Calculated properties

Crystal  System  Functional  Result
first intermediate in the aqueous cleavage of the Ge-O bond of Ge(OH)3-OSi(OH)3 (a cluster model of SiGe's oxide) by HCl  3 further explicit waters, etchant at 1 mol/L, its parts already together, associative path; at this point: adduct  ωB97M-V/SMD//B3LYP-D4  Ge-O Wiberg bond order (bond to the leaving group) 0.69; intrinsic atomic orbital charge on the central Ge 1.66 e; intrinsic atomic orbital charge on the leaving O -0.98 e; Ge-Cl Wiberg bond order (new bond) 0.43
the second intermediate in the aqueous cleavage of the Ge-O bond of GeCl3-OGeH3 (a cluster model of GeO2) by HF with H3O⁺  3 further explicit waters, etchant at 1 mol/L, its parts already together, associative path; at this point: adduct  ωB97M-V/SMD//B3LYP-D4  Ge-O Wiberg bond order (bond to the leaving group) 0.61; intrinsic atomic orbital charge on the central Ge 1.31 e; intrinsic atomic orbital charge on the leaving O -0.78 e; Ge-F Wiberg bond order (new bond) 0.45
third intermediate in the aqueous cleavage of the Ge-O bond of Ge(OH)3-OGeH3 (a cluster model of GeO2) by water  3 further explicit waters, in pure water, associative path; at this point: adduct  ωB97M-V/SMD//B3LYP-D4  Ge-O Wiberg bond order (bond to the leaving group) 0.41; intrinsic atomic orbital charge on the central Ge 1.73 e; intrinsic atomic orbital charge on the leaving O -0.79 e
the third intermediate in the aqueous cleavage of the Ge-O bond of Ge(OH)3-OGe(OH)3 (a cluster model of GeO2) by acid hydrolysis with H3O⁺  3 further explicit waters, etchant at 1 mol/L, associative path; at this point: adduct  ωB97M-V/SMD//B3LYP-D4  Ge-O Wiberg bond order (bond to the leaving group) 0.32; intrinsic atomic orbital charge on the central Ge 1.75 e; intrinsic atomic orbital charge on the leaving O -0.80 e
intermediate state in Ge-O bond cleavage by H3PO4(aq) in SiGe modeled as the cluster GeH2(SiH3)-OH  3 further explicit waters, etchant at 1 mol/L, associative path; at this point: adduct  ωB97M-V/SMD//B3LYP-D4  Ge-O Wiberg bond order (bond to the leaving group) 0.18; intrinsic atomic orbital charge on the central Ge 0.61 e; intrinsic atomic orbital charge on the leaving O -0.76 e
the intermediate in the aqueous cleavage of the Ge-O bond of Ge(OGeH3)(OH)2-OGeH3 (a cluster model of GeO2) by HCl  3 further explicit waters, etchant at 1 mol/L, its parts already together, associative path; at this point: adduct  ωB97M-V/SMD//B3LYP-D4  Ge-O Wiberg bond order (bond to the leaving group) 0.46; intrinsic atomic orbital charge on the central Ge 1.61 e; intrinsic atomic orbital charge on the leaving O -0.78 e; Ge-Cl Wiberg bond order (new bond) 0.56
fourth transition state in the aqueous cleavage of the Ge-O bond of Ge(OH)2F-OGe(OH)3 (a cluster model of GeO2) by F⁻  3 further explicit waters, etchant at 1 mol/L, associative path; at this point: Ge-O breaks  ωB97M-V/SMD//B3LYP-D4  Ge-O Wiberg bond order (bond to the leaving group) 0.08; intrinsic atomic orbital charge on the central Ge 1.78 e; intrinsic atomic orbital charge on the leaving O -0.86 e
the intermediate in the aqueous cleavage of the Ge-O bond of Ge(OH)3-OGe(OH)3 (a cluster model of GeO2) by HO2⁻ (keeping its O-O bond)  3 further explicit waters, etchant at 1 mol/L, associative path; at this point: adduct  ωB97M-V/SMD//B3LYP-D4  Ge-O Wiberg bond order (bond to the leaving group) 0.56; intrinsic atomic orbital charge on the central Ge 1.71 e; intrinsic atomic orbital charge on the leaving O -0.95 e
first intermediate in the aqueous cleavage of the Ge-O bond of GeCl(OH)2-OGeH3 (a cluster model of GeO2) by water  3 further explicit waters, in pure water, associative path; at this point: adduct  ωB97M-V/SMD//B3LYP-D4  Ge-O Wiberg bond order (bond to the leaving group) 0.73; intrinsic atomic orbital charge on the central Ge 1.61 e; intrinsic atomic orbital charge on the leaving O -0.92 e
third activated complex of the reaction in which HCl splits the germanium–oxygen bond of GeCl3-OGeH3 (a cluster mimicking GeO2) in aqueous solution  3 further explicit waters, etchant at 1 mol/L, its parts already together, associative path; at this point: Ge-O breaks  ωB97M-V/SMD//B3LYP-D4  Ge-O Wiberg bond order (bond to the leaving group) 0.08; intrinsic atomic orbital charge on the central Ge 1.06 e; intrinsic atomic orbital charge on the leaving O -0.83 e
third activated complex of the reaction in which HF splits the germanium–oxygen bond of Ge(OH)F2-OGe(OH)3 (a cluster mimicking GeO2) in aqueous solution  3 further explicit waters, etchant at 1 mol/L, associative path; at this point: H transfer  ωB97M-V/SMD//B3LYP-D4  Ge-O Wiberg bond order (bond to the leaving group) 0.46; intrinsic atomic orbital charge on the central Ge 1.82 e; intrinsic atomic orbital charge on the leaving O -0.83 e
first transition state in the aqueous cleavage of the Ge-O bond of Ge(OH)F2-OGe(OH)3 (a cluster model of GeO2) by acid hydrolysis with H3O⁺  3 further explicit waters, etchant at 1 mol/L, associative path; at this point: Ge-O forms  ωB97M-V/SMD//B3LYP-D4  Ge-O Wiberg bond order (bond to the leaving group) 0.80; intrinsic atomic orbital charge on the central Ge 1.91 e; intrinsic atomic orbital charge on the leaving O -0.92 e; Ge-O Wiberg bond order (forming bond) 0.06
the third transition state in the aqueous cleavage of the Ge-O bond of GeCl2(OH)-OGeH3 (a cluster model of GeO2) by HCl  3 further explicit waters, etchant at 1 mol/L, its parts already together, associative path; at this point: Ge-O breaks  ωB97M-V/SMD//B3LYP-D4  Ge-O Wiberg bond order (bond to the leaving group) 0.14; intrinsic atomic orbital charge on the central Ge 1.25 e; intrinsic atomic orbital charge on the leaving O -0.81 e
TS2 for cleavage of the Ge–O bond of the GeO2 model cluster GeF3-OGe(OH)3 by HCl in water  3 further explicit waters, etchant at 1 mol/L, its parts already together, associative path; at this point: Ge-Cl forms  ωB97M-V/SMD//B3LYP-D4  Ge-O Wiberg bond order (bond to the leaving group) 0.74; intrinsic atomic orbital charge on the central Ge 1.87 e; intrinsic atomic orbital charge on the leaving O -0.93 e; Ge-Cl Wiberg bond order (forming bond) 0.07
fifth transition state in the aqueous cleavage of the Ge-O bond of GeF3-OGe(OH)3 (a cluster model of GeO2) by HCl  3 further explicit waters, etchant at 1 mol/L, its parts already together, associative path; at this point: Ge-O breaks  ωB97M-V/SMD//B3LYP-D4  Ge-O Wiberg bond order (bond to the leaving group) 0.07; intrinsic atomic orbital charge on the central Ge 1.69 e; intrinsic atomic orbital charge on the leaving O -0.84 e
the first transition state in the aqueous cleavage of the Ge-O bond of Ge(OH)2F-OGe(OH)3 (a cluster model of GeO2) by OH⁻  3 further explicit waters, etchant at 1 mol/L, associative path; at this point: Ge-O forms and H transfer  ωB97M-V/SMD//B3LYP-D4  Ge-O Wiberg bond order (bond to the leaving group) 0.79; intrinsic atomic orbital charge on the central Ge 1.78 e; intrinsic atomic orbital charge on the leaving O -0.95 e; Ge-O Wiberg bond order (forming bond) 0.19
second transition state in the aqueous cleavage of the Ge-O bond of Ge(GeH3)3-OH (a cluster model of germanium) by H2O2 (keeping its O-O bond)  3 further explicit waters, etchant at 1 mol/L, associative path; at this point: Ge-O breaks and 2 H transfers  ωB97M-V/SMD//B3LYP-D4  Ge-O Wiberg bond order (bond to the leaving group) 0.44; intrinsic atomic orbital charge on the central Ge 0.45 e; intrinsic atomic orbital charge on the leaving O -0.89 e
first transition structure for scission of the Ge-O bond of GeCl(OH)2-OGeH3, a molecular model of GeO2, by the F⁻ ion in water  3 further explicit waters, etchant at 1 mol/L, associative path; at this point: Ge-F forms  ωB97M-V/SMD//B3LYP-D4  Ge-O Wiberg bond order (bond to the leaving group) 0.77; intrinsic atomic orbital charge on the central Ge 1.59 e; intrinsic atomic orbital charge on the leaving O -0.92 e; Ge-F Wiberg bond order (forming bond) 0.12
third intermediate in the aqueous cleavage of the Ge-O bond of GeF3-OSiH3 (a cluster model of SiGe's oxide) by water  3 further explicit waters, in pure water, associative path; at this point: adduct  ωB97M-V/SMD//B3LYP-D4  Ge-O Wiberg bond order (bond to the leaving group) 0.36; intrinsic atomic orbital charge on the central Ge 1.82 e; intrinsic atomic orbital charge on the leaving O -0.82 e
fourth transition state in the aqueous cleavage of the Ge-O bond of Ge(OH)3-OGe(OH)3 (a cluster model of GeO2) by H2SO4  3 further explicit waters, etchant at 1 mol/L, its parts already together, associative path; at this point: Ge-O breaks  ωB97M-V/SMD//B3LYP-D4  Ge-O Wiberg bond order (bond to the leaving group) 0.17; intrinsic atomic orbital charge on the central Ge 1.76 e; intrinsic atomic orbital charge on the leaving O -0.83 e
first transition state in the aqueous cleavage of the Ge-O bond of Ge(GeH3)3-OH (a cluster model of germanium) by HF2⁻  3 further explicit waters, etchant at 1 mol/L, associative path; at this point: Ge-F forms and 2 H transfers  ωB97M-V/SMD//B3LYP-D4  Ge-O Wiberg bond order (bond to the leaving group) 0.41; intrinsic atomic orbital charge on the central Ge 0.44 e; intrinsic atomic orbital charge on the leaving O -0.79 e; Ge-F Wiberg bond order (forming bond) 0.27
1st intermediate of aq. Ge-O cleavage by HCl (Ge(OH)3-OGe(OH)3, cluster model for GeO2)  3 further explicit waters, etchant at 1 mol/L, its parts already together, associative path; at this point: adduct  ωB97M-V/SMD//B3LYP-D4  Ge-O Wiberg bond order (bond to the leaving group) 0.56; intrinsic atomic orbital charge on the central Ge 1.62 e; intrinsic atomic orbital charge on the leaving O -0.92 e; Ge-Cl Wiberg bond order (new bond) 0.51
the first intermediate in the aqueous cleavage of the Ge-O bond of Ge(OH)3-OGe(OH)3 (a cluster model of GeO2) by two HF  3 further explicit waters, etchant at 1 mol/L, its parts already together, associative path; at this point: adduct  ωB97M-V/SMD//B3LYP-D4  Ge-O Wiberg bond order (bond to the leaving group) 0.54; intrinsic atomic orbital charge on the central Ge 1.77 e; intrinsic atomic orbital charge on the leaving O -0.94 e; Ge-F Wiberg bond order (new bond) 0.49
first transition state in the aqueous cleavage of the Ge-O bond of GeCl3-OGeH3 (a cluster model of GeO2) by H2O2 (keeping its O-O bond)  3 further explicit waters, etchant at 1 mol/L, associative path; at this point: Ge-O forms  ωB97M-V/SMD//B3LYP-D4  Ge-O Wiberg bond order (bond to the leaving group) 0.80; intrinsic atomic orbital charge on the central Ge 1.24 e; intrinsic atomic orbital charge on the leaving O -0.89 e; Ge-O Wiberg bond order (forming bond) 0.16